{"formula": "FeCoPBr", "sg": "Pmm2", "case": "sheet, 3 layers", "xc": "rev-vdW-DF2", "density of electronic states g(E) within roughly 0.2 eV on either side of the Fermi level [states/eV per atom]": 0.697}
{"formula": "Cu2FeSnS4", "sg": "I-42m", "case": "(100) surface, 5.4 Å film", "xc": "DFT (PBEsol)", "remark": "not the ground state", "density of electronic states g(E) within roughly 0.2 eV on either side of the Fermi level [states/eV per atom]": 0.443, "spin polarization ratio near the Fermi energy [%]": -0.33, "largest single-site spin moment (m_max) [Bohr magnetons]": 2.608}
{"formula": "InAlBSb3", "sg": "Imm2", "xc": "r2SCAN+D3(BJ)", "density of electronic states g(E) within roughly 0.2 eV on either side of the Fermi level [states/eV per atom]": 0.029}
{"formula": "RuPt", "sg": "P4/mmm", "case": "(110) surface, 11.4 Å film", "xc": "DFT (PBEsol)", "density of electronic states g(E) within roughly 0.2 eV on either side of the Fermi level [states/eV per atom]": 1.416}
{"formula": "HfZr2Ag", "sg": "P4/mmm, No. 123", "case": "(110) slab, t_film = 4.4 Å", "xc": "HSE12s", "density of electronic states g(E) within roughly 0.2 eV on either side of the Fermi level [states/eV per atom]": 0.951}
{"formula": "Ta5Sn", "sg": "Cmmm, No. 65", "case": "(010) slab, t_film = 6.8 Å", "xc": "MS-B86bl", "density of electronic states g(E) within roughly 0.2 eV on either side of the Fermi level [states/eV per atom]": 1.544}
{"formula": "RhPt2", "sg": "I41/amd, No. 141", "case": "(001) slab, t_film = 11.6 Å", "xc": "DFT (r2SCAN)", "density of electronic states g(E) within roughly 0.2 eV on either side of the Fermi level [states/eV per atom]": 1.884}
{"formula": "NpPt", "sg": "Cmcm, No. 63", "xc": "DFT (LDA)", "density of electronic states g(E) within roughly 0.2 eV on either side of the Fermi level [states/eV per atom]": 3.721, "Fermi velocity averaged over the Fermi surface [10⁵ m/s]": 1.048, "spin polarization ratio near the Fermi energy [%]": 83.28, "largest single-site spin moment (m_max) [Bohr magnetons]": 3.255}
{"formula": "Pt2Te", "sg": "P63/mmc, No. 194", "case": "(0001) slab, t_film = 17.4 Å", "xc": "rVV10", "density of electronic states g(E) within roughly 0.2 eV on either side of the Fermi level [states/eV per atom]": 0.432}
{"formula": "FePtCu", "sg": "Imm2, No. 44", "xc": "DFT (r2SCAN)", "density of electronic states g(E) within roughly 0.2 eV on either side of the Fermi level [states/eV per atom]": 0.483, "Fermi velocity averaged over the Fermi surface [10⁵ m/s]": 5.290, "spin polarization ratio near the Fermi energy [%]": -43.63, "largest single-site spin moment (m_max) [Bohr magnetons]": 3.276}
{"formula": "BaAg4As2", "sg": "P42/mnm, No. 136", "case": "(001) slab, t_film = 6.4 Å", "xc": "DFT (PBEsol)", "density of electronic states g(E) within roughly 0.2 eV on either side of the Fermi level [states/eV per atom]": 0.324}
{"formula": "CaIr2In7", "sg": "I4/mmm, No. 139", "xc": "MS0", "density of electronic states g(E) within roughly 0.2 eV on either side of the Fermi level [states/eV per atom]": 0.537}
{"formula": "CaCu4Zn4", "case": "thin film exposing the (101) face, ca. 11 Å thick, in the ordered crystal's own setting", "xc": "DFT (r2SCAN)", "density of electronic states g(E) within roughly 0.2 eV on either side of the Fermi level [states/eV per atom]": 0.416}
{"formula": "Y3Cu4Si2", "sg": "C2/m", "case": "(001) surface, 7.7 Å film", "xc": "MS1", "density of electronic states g(E) within roughly 0.2 eV on either side of the Fermi level [states/eV per atom]": 0.475}
{"formula": "VRh", "case": "thin film exposing the (001) face, ca. 13 Å thick, in the ordered crystal's own setting", "xc": "DFT (r2SCAN)", "density of electronic states g(E) within roughly 0.2 eV on either side of the Fermi level [states/eV per atom]": 0.925}
{"formula": "La2Rh2Zn", "case": "(001) film, about 12 Å thick (on the ordered crystal's own axes), with Pt for the outermost Rh", "xc": "optB88-vdW", "density of electronic states g(E) within roughly 0.2 eV on either side of the Fermi level [states/eV per atom]": 0.756}
{"formula": "Nb2PdSi2", "sg": "P4/mbm, No. 127", "case": "(100) slab, t_film = 12.8 Å", "xc": "r2SCAN+SOC", "density of electronic states g(E) within roughly 0.2 eV on either side of the Fermi level [states/eV per atom]": 0.662}
{"formula": "BaZnSn", "sg": "P63/mmc", "case": "(11-20) surface, 7.0 Å film", "xc": "r2SCAN+SOC", "density of electronic states g(E) within roughly 0.2 eV on either side of the Fermi level [states/eV per atom]": 0.497}
{"formula": "TbPt2In", "sg": "P63/mmc, No. 194", "xc": "DFT (PBEsol)", "density of electronic states g(E) within roughly 0.2 eV on either side of the Fermi level [states/eV per atom]": 2.416, "spin polarization ratio near the Fermi energy [%]": -79.06, "largest single-site spin moment (m_max) [Bohr magnetons]": 5.943}
{"formula": "Hf2NbMoC4", "sg": "R3m", "xc": "DFT (PBEsol)", "density of electronic states g(E) within roughly 0.2 eV on either side of the Fermi level [states/eV per atom]": 0.326}
{"formula": "CaSc4Pd5", "case": "thin film exposing the (110) face, ≈9-Å-thick layer with the outermost Ca substituted by La, indices in the ordered crystal's lattice basis", "xc": "mBEEF", "density of electronic states g(E) within roughly 0.2 eV on either side of the Fermi level [states/eV per atom]": 0.586}
{"formula": "RuRhAl2", "sg": "Fm-3m, No. 225", "case": "(110) slab, t_film = 4.2 Å", "xc": "MVS", "remark": "doubtful", "density of electronic states g(E) within roughly 0.2 eV on either side of the Fermi level [states/eV per atom]": 0.919}
{"formula": "Sr2Ni3", "sg": "Immm, No. 71", "xc": "DFT (LDA)", "density of electronic states g(E) within roughly 0.2 eV on either side of the Fermi level [states/eV per atom]": 0.676}
{"formula": "Ag3CuAl2", "sg": "P4mm", "case": "(110) surface, 6.4 Å film", "xc": "GAM", "density of electronic states g(E) within roughly 0.2 eV on either side of the Fermi level [states/eV per atom]": 0.335}
{"formula": "Ni3B (trinickel boride)", "sg": "I-4, No. 82", "case": "(110) slab, t_film = 11.8 Å", "xc": "DFT (PBEsol)", "density of electronic states g(E) within roughly 0.2 eV on either side of the Fermi level [states/eV per atom]": 0.803}
{"formula": "GdAl", "case": "(110) film, about 8 Å thick, with Ga for the outermost Al", "xc": "DFT (r2SCAN)", "density of electronic states g(E) within roughly 0.2 eV on either side of the Fermi level [states/eV per atom]": 0.585, "spin polarization ratio near the Fermi energy [%]": 34.25, "largest single-site spin moment (m_max) [Bohr magnetons]": 7.013}
{"formula": "Co4GaSe8", "sg": "F-43m, No. 216", "case": "(001) slab, t_film = 10.0 Å", "xc": "r2SCAN+rVV10", "density of electronic states g(E) within roughly 0.2 eV on either side of the Fermi level [states/eV per atom]": 0.415}
{"formula": "MgMnAu2", "case": "thin film exposing the (110) face, thickness ≈ 9 Å, Al substituted for the outermost Mg", "xc": "DFT (r2SCAN)", "density of electronic states g(E) within roughly 0.2 eV on either side of the Fermi level [states/eV per atom]": 0.362, "spin polarization ratio near the Fermi energy [%]": -21.70, "largest single-site spin moment (m_max) [Bohr magnetons]": 4.480}
{"formula": "NiSn", "case": "thin film exposing the (11-20) face, thickness ≈ 14 Å, Al substituted for the outermost Sn", "xc": "DFT (r2SCAN)", "remark": "doubtful", "density of electronic states g(E) within roughly 0.2 eV on either side of the Fermi level [states/eV per atom]": 0.426}
{"formula": "Ru3Ga2Al", "sg": "Cmmm", "case": "(100) surface, 4.2 Å film", "xc": "DFT (PBEsol)", "density of electronic states g(E) within roughly 0.2 eV on either side of the Fermi level [states/eV per atom]": 1.536}
{"formula": "PtGaSi", "case": "thin film exposing the (101) face, ca. 10 Å thick, in the ordered crystal's own setting", "xc": "DFT (r2SCAN)", "remark": "doubtful", "density of electronic states g(E) within roughly 0.2 eV on either side of the Fermi level [states/eV per atom]": 0.448}
{"formula": "Sr2PdCuAs4", "case": "thin film exposing the (110) face, ≈8-Å-thick layer with the outermost Pd substituted by Pt, indices in the ordered crystal's lattice basis", "xc": "optB88-vdW", "density of electronic states g(E) within roughly 0.2 eV on either side of the Fermi level [states/eV per atom]": 0.458}